First-principles data

HSEsol gives a slab cut parallel to the (100) plane of NbNi8 (t_film ≈ 11 Å, surface ∥ parent {110}_cubic, outermost Ni → Pd) a density of states within about 0.2 eV of the Fermi level of 0.272 states/eV per atom, a spin polarisation near the Fermi level of -25.72 % and a largest spin moment on one atom of 0.816 μB.
r2SCAN gives a (110)-oriented tetragonal RhNi4Al5 surface (space group P4/mmm, tetragonal) (film 6.1 angstroms in thickness) a density of states within about 0.2 eV of the Fermi level of 0.485 states/eV per atom.
WC gives a (10-10)-oriented trigonal WCo4Al surface (space group P-3m1, trigonal) (film 12.0 angstroms in thickness) a density of states within about 0.2 eV of the Fermi level of 1.389 states/eV per atom, a spin polarisation near the Fermi level of -36.72 % and a largest spin moment on one atom of 1.529 μB.
r2SCAN predicts that a (11-20)-oriented hexagonal Ta4GaAlC2 surface (space group P-6m2, hexagonal) (film 6.2 angstroms in thickness) has a density of states within about 0.2 eV of the Fermi level of 0.518 states/eV per atom.
HSE06 predicts that a slab cut parallel to the (001) plane of Hf2CoNi6 (thickness t ≈ 12 Å (ordered-cell indices), Pd substitution at the outermost Ni sites) has a density of states within about 0.2 eV of the Fermi level of 0.358 states/eV per atom, a spin polarisation near the Fermi level of -15.15 % and a largest spin moment on one atom of 1.890 μB.
r²SCAN+SOC predicts that tetragonal CaLa4N4 (space group I4/m, tetragonal) has a density of states within about 0.2 eV of the Fermi level of 0.523 states/eV per atom.
PBEsol gives a (001)-oriented orthorhombic FePd5Cu6 surface (space group Immm, orthorhombic) (film 11.5 angstroms in thickness) a density of states within about 0.2 eV of the Fermi level of 0.651 states/eV per atom, a spin polarisation near the Fermi level of -41.84 % and a largest spin moment on one atom of 3.159 μB.
HSE06 gives monoclinic Ti2Cr2C3 (space group C2/m, monoclinic) a density of states within about 0.2 eV of the Fermi level of 0.485 states/eV per atom.